Relaxed structures from a DFT study of Cd on Ga's site next to a vacancy of Ga in GaN (P63mc)

They can include metastable forms and reference structures, such as a clean host or a free molecule. Learned potentials proposed many of the starting structures, and made any amorphous part.

A periodic cell (CdGa76N78, charge -1, net moment 1 μB), relaxed in HSE06:
155
Lattice="11.1438 -2.7574 5.1846 -1.592 -8.2721 10.3692 6.3679 -5.5148 -10.3692" pbc="T T T"
N 7.955 -6.433 -8.418
Ga 6.367 -7.36 -7.782
N 6.366 -7.363 -5.826
N 9.55 -7.353 -5.824
N 4.781 -4.595 -5.821
N 12.705 -7.347 -5.749
Ga 6.412 -9.2 -5.182
Ga 9.561 -9.19 -5.176
Ga 4.798 -6.412 -5.187
Ga 7.964 -6.438 -5.19
Ga 11.134 -6.428 -5.16
N 6.353 -9.187 -3.232
N 9.552 -9.204 -3.22
N 12.733 -9.215 -3.219
N 15.909 -9.209 -3.21
N 7.958 -6.451 -3.249
N 4.775 -6.428 -3.245
N 11.137 -6.441 -3.212
N 3.175 -3.668 -3.25
N 6.381 -3.643 -3.195
Ga 4.783 -10.144 -2.57
Ga 7.95 -10.107 -2.59
Ga 11.147 -10.143 -2.6
Ga 14.314 -10.14 -2.605
Ga 9.552 -7.36 -2.583
Ga 12.735 -7.365 -2.604
Ga 15.908 -7.354 -2.6
Ga 6.368 -7.342 -2.591
Ga 4.768 -4.576 -2.593
Ga 8.008 -4.603 -2.61
N 8.144 -4.67 -0.717
N 4.693 -4.586 -0.688
N 6.314 -12.864 -0.644
N 11.166 -10.198 -0.639
N 4.767 -10.102 -0.629
N 7.925 -10.07 -0.639
N 14.323 -10.146 -0.636
N 9.577 -7.4 -0.635
N 12.749 -7.401 -0.642
N 3.191 -7.34 -0.632
N 6.366 -7.321 -0.642
N 11.218 -4.647 -0.633
N 3.228 -1.816 -0.644
Ga 4.734 -11.955 -0.002
Ga 11.013 -12.034 0.013
Ga 7.843 -11.891 0.012
Ga 9.56 -9.223 -0.01
Ga 12.723 -9.224 0.009
Ga 6.346 -9.149 -0.002
Ga 11.161 -6.457 -0.004
Ga 4.782 -6.377 -0.008
Ga 7.993 -6.426 -0.012
Ga 14.319 -6.438 -0.012
Ga 3.179 -3.665 -0.004
Cd 6.494 -3.476 -0.004
Ga 1.597 -0.912 -0.008
Ga 14.605 -11.846 0.123
N 11.133 -11.953 1.943
N 6.361 -9.177 1.949
N 9.561 -9.194 1.94
N 1.594 -6.43 1.948
N 4.775 -6.411 1.947
N 7.965 -6.425 1.948
N 9.543 -14.694 1.951
N 4.764 -11.95 1.955
N 7.933 -11.942 1.959
N 14.327 -11.942 1.971
N 3.184 -9.182 1.953
N 12.737 -9.194 1.956
N 11.146 -6.442 1.955
N 3.177 -3.669 1.953
N 9.565 -3.689 1.958
N 6.371 -3.644 2.148
Ga 6.35 -12.867 2.596
Ga 9.537 -12.863 2.599
Ga 12.714 -12.924 2.581
Ga 4.769 -10.109 2.575
Ga 7.963 -10.102 2.566
Ga 11.145 -10.12 2.586
Ga 14.327 -10.085 2.618
Ga 3.189 -7.341 2.578
Ga 6.368 -7.327 2.572
Ga 9.549 -7.349 2.584
Ga 12.735 -7.347 2.593
Ga 1.593 -4.594 2.581
Ga 4.781 -4.573 2.608
Ga 7.972 -4.581 2.617
Ga 11.144 -4.593 2.585
Ga 3.188 -1.835 2.589
Ga 6.396 -1.796 2.643
N 6.358 -12.87 4.547
N 9.556 -12.87 4.539
N 1.609 -10.121 4.533
N 4.777 -10.115 4.524
N 7.987 -10.119 4.499
N 11.151 -10.108 4.534
N 3.19 -7.351 4.53
N 9.539 -7.352 4.546
N 6.366 -7.349 4.525
N 12.718 -7.342 4.546
N 1.606 -4.594 4.539
N 14.321 -15.643 4.566
N 12.735 -12.837 4.563
N 4.765 -4.605 4.571
N 7.973 -4.616 4.591
N 11.156 -4.6 4.55
Ga 6.398 -9.206 5.098
Ga 12.73 -14.7 5.153
Ga 4.781 -11.936 5.194
Ga 7.969 -11.948 5.164
Ga 11.145 -11.944 5.189
Ga 14.316 -11.934 5.187
Ga 3.185 -9.187 5.155
Ga 9.56 -9.195 5.172
Ga 12.735 -9.182 5.181
Ga 7.946 -6.45 5.2
Ga 1.599 -6.436 5.179
Ga 4.771 -6.441 5.175
Ga 11.132 -6.434 5.18
Ga 6.366 -3.678 5.178
Ga 9.559 -3.677 5.192
N 6.442 -9.247 7.001
N 12.733 -14.709 7.137
N 7.987 -11.97 7.085
N 11.144 -11.947 7.139
N 3.181 -9.177 7.106
N 9.576 -9.192 7.108
N 4.761 -6.461 7.127
N 1.57 -6.42 7.128
N 11.13 -6.438 7.14
N 7.913 -6.484 7.195
Ga 4.841 -10.029 7.675
Ga 6.318 -7.485 7.713
Ga 9.556 -12.869 7.794
Ga 12.733 -12.87 7.764
Ga 1.605 -10.105 7.763
Ga 7.996 -10.145 7.799
Ga 11.144 -10.112 7.786
Ga -0.021 -7.353 7.767
Ga 9.547 -7.381 7.764
Ga 3.145 -7.343 7.777
N 4.928 -9.193 9.488
N 5.618 -8.023 9.502
N 8.098 -10.207 9.653
N 11.183 -10.108 9.733
N 9.575 -7.378 9.725
N 2.998 -7.255 9.723
Ga 8.023 -11.933 10.348
Ga 11.164 -11.949 10.36
Ga 9.51 -9.253 10.363
Ga 3.149 -9.054 10.387
N 11.154 -11.949 12.324
N 9.544 -9.195 12.323
N 6.35 -9.191 12.481
Ga 7.906 -10.1 12.923

A periodic cell (CdGa76N78, net moment 2 μB), relaxed in HSE06:
155
Lattice="11.1438 -2.7574 5.1846 -1.592 -8.2721 10.3692 6.3679 -5.5148 -10.3692" pbc="T T T"
N 7.959 -6.697 -8.511
Ga 6.307 -7.366 -7.765
N 6.349 -7.351 -5.826
N 9.544 -7.354 -5.826
N 12.695 -7.353 -5.827
N 4.737 -4.616 -5.773
Ga 6.367 -9.197 -5.192
Ga 7.946 -6.485 -5.182
Ga 4.759 -6.447 -5.156
Ga 11.131 -6.436 -5.176
N 6.379 -9.183 -3.253
N 9.557 -9.187 -3.238
N 12.729 -9.191 -3.235
N 15.897 -9.195 -3.23
N 4.773 -6.444 -3.214
N 7.956 -6.437 -3.232
N 11.131 -6.431 -3.231
N 3.179 -3.684 -3.225
N 6.357 -3.673 -3.228
Ga 4.782 -10.092 -2.592
Ga 7.96 -10.104 -2.609
Ga 11.142 -10.112 -2.596
Ga 14.31 -10.12 -2.594
Ga 6.365 -7.359 -2.581
Ga 9.548 -7.354 -2.59
Ga 12.717 -7.356 -2.594
Ga 4.77 -4.603 -2.589
Ga 7.956 -4.592 -2.603
Ga 15.848 -7.388 -2.529
N 6.583 -12.988 -0.728
N 7.966 -10.101 -0.657
N 4.783 -9.926 -0.695
N 7.968 -4.586 -0.653
N 3.225 -1.885 -0.655
N 11.146 -10.11 -0.64
N 14.322 -10.113 -0.64
N 9.553 -7.351 -0.641
N 12.725 -7.355 -0.641
N 3.163 -7.321 -0.634
N 6.392 -7.322 -0.636
N 4.788 -4.606 -0.639
N 11.145 -4.598 -0.649
Ga 8.014 -11.959 -0.076
Ga 1.626 -0.956 -0.077
Cd 4.847 -11.989 0.036
Ga 11.174 -11.948 -0.002
Ga 14.333 -11.95 -0.003
Ga 3.189 -9.17 -0.006
Ga 6.373 -9.166 -0.01
Ga 9.552 -9.19 -0.008
Ga 12.733 -9.191 0.001
Ga 4.78 -6.441 -0.007
Ga 7.97 -6.417 -0.002
Ga 11.139 -6.433 -0.004
Ga 14.3 -6.432 0.014
Ga 3.197 -3.699 -0.007
Ga 6.375 -3.679 -0.006
N 9.56 -14.711 1.945
N 14.326 -11.943 1.94
N 8.192 -11.82 1.861
N 4.777 -6.435 1.95
N 11.144 -6.435 1.947
N 3.193 -3.692 1.95
N 6.373 -3.678 1.949
N 9.552 -3.686 1.93
N 11.164 -11.947 1.955
N 3.174 -9.172 1.956
N 6.365 -9.176 1.958
N 9.557 -9.181 1.95
N 12.733 -9.189 1.954
N 1.582 -6.425 1.952
N 7.964 -6.429 1.951
N 4.599 -11.849 2.152
Ga 9.605 -12.9 2.61
Ga 12.757 -12.874 2.595
Ga 7.948 -10.055 2.607
Ga 11.145 -10.108 2.591
Ga 14.32 -10.115 2.603
Ga 12.73 -7.353 2.595
Ga 3.176 -7.337 2.585
Ga 6.372 -7.338 2.59
Ga 9.554 -7.341 2.589
Ga 1.588 -4.589 2.584
Ga 4.788 -4.603 2.588
Ga 7.966 -4.593 2.593
Ga 11.139 -4.593 2.573
Ga 3.235 -1.864 2.606
Ga 6.384 -1.844 2.591
Ga 4.772 -10.035 2.655
N 14.17 -15.718 4.487
N 9.555 -12.869 4.548
N 12.739 -12.869 4.549
N 1.595 -10.114 4.543
N 7.955 -10.098 4.548
N 11.138 -10.11 4.545
N 6.364 -7.359 4.545
N 9.55 -7.353 4.543
N 3.183 -7.343 4.538
N 12.728 -7.345 4.548
N 1.593 -4.586 4.533
N 4.774 -4.597 4.54
N 7.938 -4.627 4.544
N 11.135 -4.597 4.527
N 4.771 -10.073 4.595
N 6.353 -12.858 4.789
Ga 12.717 -14.721 5.177
Ga 4.705 -11.911 5.182
Ga 8.002 -11.916 5.188
Ga 11.159 -11.947 5.185
Ga 3.166 -9.17 5.194
Ga 6.368 -9.18 5.21
Ga 9.558 -9.184 5.184
Ga 12.725 -9.179 5.184
Ga 1.595 -6.424 5.169
Ga 4.777 -6.432 5.178
Ga 7.953 -6.444 5.183
Ga 11.138 -6.425 5.176
Ga 3.187 -3.685 5.18
Ga 6.366 -3.677 5.177
Ga 9.526 -3.688 5.171
N 12.71 -14.708 7.14
N 7.964 -11.942 7.138
N 11.144 -11.948 7.137
N 3.181 -9.188 7.14
N 9.551 -9.194 7.134
N 1.613 -6.422 7.112
N 4.785 -6.431 7.129
N 7.959 -6.44 7.137
N 11.132 -6.439 7.133
N 6.372 -9.19 7.153
Ga 0.031 -7.367 7.742
Ga 9.555 -12.868 7.774
Ga 12.74 -12.871 7.772
Ga 1.596 -10.118 7.768
Ga 4.774 -10.106 7.778
Ga 7.963 -10.105 7.785
Ga 11.142 -10.11 7.776
Ga 6.369 -7.351 7.779
Ga 9.544 -7.362 7.777
Ga 3.196 -7.349 7.765
N 4.788 -10.116 9.727
N 7.969 -10.107 9.731
N 11.146 -10.109 9.728
N 3.252 -7.361 9.712
N 6.386 -7.353 9.724
N 9.556 -7.356 9.727
Ga 11.144 -11.953 10.354
Ga 7.964 -11.947 10.358
Ga 3.195 -9.196 10.351
Ga 6.373 -9.19 10.362
Ga 9.556 -9.191 10.382
N 11.147 -11.968 12.298
N 6.364 -9.186 12.306
N 9.56 -9.193 12.335
Ga 7.95 -10.121 12.958

A periodic cell (CdGa76N78, charge -2, net moment 2 μB), relaxed in HSE06:
155
Lattice="11.1438 -2.7574 5.1846 -1.592 -8.2721 10.3692 6.3679 -5.5148 -10.3692" pbc="T T T"
N 7.965 -6.57 -8.484
Ga 6.406 -7.312 -7.798
N 9.538 -7.353 -5.829
N 12.696 -7.356 -5.824
N 6.356 -7.349 -5.831
N 4.744 -4.614 -5.769
Ga 6.375 -9.173 -5.203
Ga 9.549 -9.178 -5.199
Ga 4.779 -6.447 -5.168
Ga 7.948 -6.378 -5.24
Ga 11.114 -6.438 -5.189
N 6.378 -9.187 -3.255
N 9.558 -9.192 -3.238
N 12.733 -9.197 -3.23
N 15.904 -9.202 -3.231
N 4.772 -6.446 -3.214
N 7.955 -6.448 -3.233
N 11.132 -6.435 -3.232
N 3.173 -3.684 -3.224
N 6.341 -3.666 -3.216
Ga 4.785 -10.094 -2.594
Ga 7.959 -10.105 -2.612
Ga 11.142 -10.112 -2.595
Ga 14.33 -10.12 -2.593
Ga 6.377 -7.355 -2.592
Ga 9.536 -7.351 -2.602
Ga 12.718 -7.356 -2.595
Ga 4.774 -4.598 -2.59
Ga 7.954 -4.595 -2.646
Ga 15.867 -7.399 -2.523
N 7.965 -10.107 -0.658
N 4.782 -9.93 -0.698
N 7.968 -4.589 -0.663
N 3.228 -1.885 -0.659
N 11.147 -10.112 -0.636
N 14.322 -10.114 -0.636
N 9.556 -7.356 -0.641
N 12.729 -7.356 -0.639
N 3.163 -7.324 -0.631
N 6.39 -7.327 -0.634
N 4.784 -4.609 -0.635
N 11.148 -4.603 -0.649
Ga 7.999 -11.974 -0.066
Cd 4.861 -12.009 0.039
Ga 11.168 -11.952 0.007
Ga 14.335 -11.95 -0.001
Ga 3.191 -9.175 -0.002
Ga 6.371 -9.172 -0.009
Ga 9.548 -9.194 -0.004
Ga 12.737 -9.192 0.003
Ga 4.781 -6.441 -0.005
Ga 7.971 -6.416 -0.012
Ga 11.142 -6.437 -0.004
Ga 14.318 -6.437 0.015
Ga 3.197 -3.688 0.012
Ga 6.376 -3.683 -0.013
Ga 1.628 -0.962 0.027
N 9.557 -14.718 1.947
N 14.323 -11.946 1.943
N 8.194 -11.818 1.855
N 7.967 -6.431 1.949
N 11.144 -6.438 1.947
N 6.378 -3.683 1.948
N 9.553 -3.69 1.923
N 11.16 -11.952 1.962
N 3.175 -9.167 1.959
N 6.368 -9.179 1.96
N 9.554 -9.183 1.955
N 12.731 -9.192 1.957
N 1.583 -6.424 1.956
N 4.784 -6.441 1.955
N 3.208 -3.703 1.958
N 4.561 -11.821 2.127
Ga 9.577 -12.911 2.617
Ga 12.75 -12.877 2.6
Ga 7.943 -10.074 2.621
Ga 11.141 -10.114 2.595
Ga 14.325 -10.115 2.603
Ga 12.731 -7.352 2.601
Ga 3.177 -7.335 2.587
Ga 6.376 -7.343 2.593
Ga 9.556 -7.345 2.594
Ga 1.589 -4.571 2.576
Ga 4.783 -4.599 2.59
Ga 7.969 -4.594 2.593
Ga 11.143 -4.592 2.583
Ga 3.141 -1.815 2.575
Ga 6.365 -1.845 2.592
Ga 4.775 -10.039 2.669
N 14.167 -15.722 4.481
N 1.597 -10.116 4.541
N 11.14 -10.111 4.549
N 6.366 -7.359 4.549
N 9.553 -7.355 4.546
N 3.183 -7.345 4.541
N 1.593 -4.588 4.531
N 4.774 -4.599 4.546
N 7.938 -4.629 4.545
N 11.132 -4.596 4.52
N 9.552 -12.866 4.554
N 12.738 -12.87 4.554
N 4.771 -10.071 4.603
N 7.959 -10.097 4.557
N 12.728 -7.344 4.551
N 6.357 -12.838 4.67
Ga 12.718 -14.727 5.18
Ga 4.791 -11.958 5.156
Ga 7.919 -11.962 5.165
Ga 11.144 -11.953 5.186
Ga 3.174 -9.18 5.198
Ga 6.37 -9.189 5.212
Ga 9.551 -9.191 5.19
Ga 12.724 -9.176 5.188
Ga 1.595 -6.42 5.166
Ga 4.777 -6.432 5.18
Ga 7.956 -6.447 5.186
Ga 11.141 -6.413 5.194
Ga 6.366 -3.678 5.179
Ga 9.535 -3.691 5.178
N 12.711 -14.714 7.142
N 11.149 -11.95 7.14
N 3.176 -9.185 7.142
N 9.549 -9.195 7.141
N 1.612 -6.424 7.108
N 4.784 -6.434 7.132
N 7.956 -6.444 7.141
N 11.12 -6.447 7.14
N 7.977 -11.936 7.152
N 6.37 -9.191 7.159
Ga 0.032 -7.376 7.747
Ga 9.549 -12.867 7.767
Ga 12.745 -12.876 7.77
Ga 1.59 -10.117 7.782
Ga 4.768 -10.116 7.778
Ga 7.965 -10.115 7.785
Ga 11.143 -10.109 7.774
Ga 3.192 -7.351 7.769
Ga 6.369 -7.355 7.782
Ga 9.554 -7.356 7.78
N 0.218 -7.491 9.628
N 4.788 -10.114 9.732
N 7.969 -10.105 9.737
N 11.146 -10.111 9.727
N 3.25 -7.362 9.713
N 6.384 -7.353 9.729
N 9.556 -7.356 9.734
Ga 7.961 -11.952 10.348
Ga 11.146 -11.958 10.351
Ga 3.188 -9.2 10.361
Ga 6.37 -9.192 10.366
Ga 9.557 -9.189 10.382
N 11.147 -11.972 12.288
N 6.36 -9.189 12.309
N 9.56 -9.196 12.334
Ga 7.947 -10.125 12.956

A periodic cell (CdGa76N78, charge -3, net moment 1 μB), relaxed in HSE06:
155
Lattice="11.1438 -2.7574 5.1846 -1.592 -8.2721 10.3692 6.3679 -5.5148 -10.3692" pbc="T T T"
N 7.949 -6.61 -8.49
Ga 6.399 -7.325 -7.795
N 6.35 -7.354 -5.828
N 9.538 -7.352 -5.829
N 12.698 -7.352 -5.824
N 4.737 -4.616 -5.766
Ga 6.374 -9.177 -5.201
Ga 9.55 -9.175 -5.2
Ga 4.777 -6.448 -5.164
Ga 7.944 -6.386 -5.232
Ga 11.113 -6.424 -5.201
N 6.38 -9.188 -3.257
N 9.561 -9.192 -3.242
N 12.731 -9.195 -3.23
N 15.899 -9.204 -3.229
N 7.955 -6.457 -3.224
N 4.773 -6.444 -3.211
N 11.131 -6.433 -3.236
N 3.173 -3.68 -3.223
N 6.333 -3.66 -3.207
Ga 7.954 -4.594 -2.663
Ga 4.79 -10.095 -2.59
Ga 7.962 -10.107 -2.602
Ga 11.139 -10.112 -2.591
Ga 14.326 -10.12 -2.591
Ga 6.377 -7.359 -2.586
Ga 9.538 -7.353 -2.599
Ga 12.713 -7.353 -2.597
Ga 4.771 -4.596 -2.585
Ga 15.861 -7.402 -2.52
N 7.965 -10.097 -0.665
N 4.786 -9.929 -0.697
N 7.968 -4.586 -0.669
N 11.15 -4.599 -0.653
N 3.231 -1.883 -0.661
N 11.146 -10.11 -0.636
N 14.321 -10.114 -0.635
N 9.558 -7.353 -0.64
N 12.727 -7.354 -0.639
N 3.164 -7.322 -0.63
N 6.389 -7.323 -0.631
N 4.783 -4.607 -0.631
Cd 4.887 -12.013 0.049
Ga 8.01 -11.963 0.032
Ga 11.159 -11.953 0.021
Ga 14.334 -11.951 0.001
Ga 3.196 -9.176 -0.001
Ga 6.38 -9.174 -0.004
Ga 9.542 -9.197 0.011
Ga 12.732 -9.192 0.006
Ga 4.782 -6.439 -0.001
Ga 7.972 -6.413 -0.014
Ga 11.14 -6.433 -0.003
Ga 14.315 -6.435 0.016
Ga 3.196 -3.68 0.015
Ga 6.378 -3.678 -0.014
Ga 1.632 -0.945 0.03
N 9.557 -14.706 1.947
N 8.116 -11.85 1.881
N 14.334 -11.945 1.944
N 7.969 -6.42 1.948
N 11.151 -6.422 1.948
N 6.379 -3.674 1.948
N 9.555 -3.684 1.921
N 11.187 -11.953 1.967
N 3.18 -9.165 1.96
N 6.378 -9.174 1.959
N 12.737 -9.187 1.959
N 9.569 -9.148 1.959
N 1.585 -6.423 1.954
N 4.789 -6.438 1.957
N 3.211 -3.702 1.96
N 4.537 -11.813 2.123
Ga 12.751 -12.871 2.6
Ga 9.507 -12.849 2.575
Ga 7.963 -10.15 2.577
Ga 11.131 -10.116 2.584
Ga 14.324 -10.115 2.604
Ga 6.387 -7.35 2.589
Ga 3.181 -7.334 2.584
Ga 9.56 -7.338 2.593
Ga 12.729 -7.348 2.601
Ga 1.591 -4.567 2.573
Ga 4.787 -4.595 2.588
Ga 7.969 -4.586 2.592
Ga 11.148 -4.583 2.583
Ga 3.143 -1.799 2.571
Ga 6.358 -1.827 2.588
Ga 4.794 -10.038 2.663
N 14.174 -15.717 4.483
N 9.552 -12.862 4.546
N 1.599 -10.114 4.539
N 7.961 -10.095 4.547
N 11.141 -10.108 4.546
N 6.367 -7.356 4.548
N 3.184 -7.343 4.537
N 9.554 -7.348 4.548
N 1.594 -4.586 4.528
N 4.776 -4.597 4.545
N 7.938 -4.624 4.545
N 11.132 -4.592 4.518
N 12.743 -12.869 4.557
N 4.773 -10.071 4.601
N 12.729 -7.34 4.552
N 6.341 -12.85 4.722
Ga 7.914 -11.962 5.136
Ga 12.722 -14.724 5.178
Ga 4.785 -11.956 5.163
Ga 11.138 -11.955 5.173
Ga 3.177 -9.178 5.195
Ga 6.38 -9.193 5.201
Ga 9.545 -9.193 5.175
Ga 12.722 -9.175 5.184
Ga 1.598 -6.418 5.163
Ga 4.779 -6.431 5.179
Ga 7.957 -6.444 5.185
Ga 11.141 -6.408 5.195
Ga 6.365 -3.673 5.178
Ga 9.538 -3.686 5.178
N 12.707 -14.714 7.143
N 7.977 -11.935 7.146
N 11.152 -11.949 7.135
N 3.176 -9.181 7.138
N 9.548 -9.198 7.135
N 11.112 -6.458 7.141
N 1.616 -6.419 7.099
N 4.783 -6.432 7.129
N 7.953 -6.444 7.141
N 6.369 -9.19 7.155
Ga 9.548 -12.863 7.759
Ga 12.748 -12.874 7.766
Ga 1.592 -10.111 7.783
Ga 4.766 -10.109 7.78
Ga 7.963 -10.118 7.777
Ga 11.143 -10.109 7.767
Ga 0.043 -7.37 7.757
Ga 6.364 -7.355 7.783
Ga 9.548 -7.364 7.777
Ga 3.187 -7.346 7.78
N 0.238 -7.483 9.626
N 4.79 -10.11 9.733
N 7.97 -10.103 9.733
N 11.148 -10.109 9.721
N 3.254 -7.363 9.707
N 6.385 -7.351 9.728
N 9.555 -7.358 9.732
Ga 11.147 -11.954 10.349
Ga 7.96 -11.95 10.343
Ga 3.187 -9.188 10.366
Ga 6.371 -9.188 10.367
Ga 9.558 -9.191 10.382
N 11.151 -11.965 12.284
N 6.367 -9.187 12.31
N 9.565 -9.196 12.332
Ga 7.951 -10.121 12.959
